DFT results

Strontium incorporated on the boron sublattice (SrB) in boron nitride in F-43m was studied in DFT-HSE06 (remark: this charge state isn't settled), where its d_min(Sr–N), q = +2 equals 2.01 Å, its displacement of Sr from the lattice site in charge state +2 equals 0.07 Å, its d_min(Sr–N), q = +1 equals 1.98 Å, its displacement of Sr from the lattice site in charge state +1 equals 0.26 Å, its d_min(Sr–N), q = 0 equals 1.96 Å and its displacement of Sr from the lattice site in charge state 0 equals 0.25 Å.